We ran B2GP-PLYP-D3(BJ)//ωB97X-D3(BJ) on the gas-phase dissociative ionization e⁻ + GeCl3Br → GeCl3⁺ + Br + 2 e⁻ (remark: not checked against measurements) and found that its thermochemical threshold Eth(0 K) is 11.65 eV. We ran B2GP-PLYP-D3(BJ)//ωB97X-D3(BJ) on the gas-phase dissociative electron attachment e⁻ + Mo(iPrCp)H2 → Mo(iPrCp)H⁻ + H (remark: not checked against measurements; a ground state's spin is unsure) and found that its thermochemical threshold Eth(0 K) is 1.97 eV. When the gas-phase ion-pair formation e⁻ + ZrCl2(OtBu) → ZrCl(OtBu)⁺ + Cl⁻ + e⁻ is calculated with r2SCAN-D4//ωB97X-D3(BJ) (remark: not checked against measurements), the thermochemical threshold Eth(0 K) is 8.03 eV. When dissociative electron attachment to gas-phase SiH3OO yielding SiH3O⁻ + O (parent molecule: silylperoxyl radical) is calculated with B2GP-PLYP-D3(BJ)//ωB97X-D3(BJ) (remark: not checked against measurements), the thermochemical threshold Eth(0 K) is -0.68 eV. When the gas-phase dissociative ionization e⁻ + Mo(NtBu)2H2 → Mo(NtBu)H2 + NtBu⁺ (rearranged) + 2 e⁻ is calculated with PBE0-D3(BJ)//ωB97X-D3(BJ) (remark: not checked against measurements; the double hybrid and the other functionals disagree), the thermochemical threshold Eth(0 K) is 10.83 eV. When the gas-phase dissociative electron attachment e⁻ + SnMeCl2 → SnMeCl⁻ + Cl is calculated with r2SCAN-D4//ωB97X-D3(BJ) (remark: not checked against measurements), the thermochemical threshold Eth(0 K) is 1.43 eV. We ran r2SCAN-D4//ωB97X-D3(BJ) on the gas-phase dissociative ionization e⁻ + Hf(OMe)4(AsH3) → Hf(OMe)3(AsH3)⁺ + OCH3 + 2 e⁻ (remark: not checked against measurements) and found that its thermochemical threshold Eth(0 K) is 9.41 eV. When the gas-phase dissociative electron attachment e⁻ + B(vinyl)Cl2 → B(vinyl)Cl + Cl⁻ is calculated with B2GP-PLYP-D3(BJ)//ωB97X-D3(BJ) (remark: not checked against measurements), the thermochemical threshold Eth(0 K) is 1.63 eV.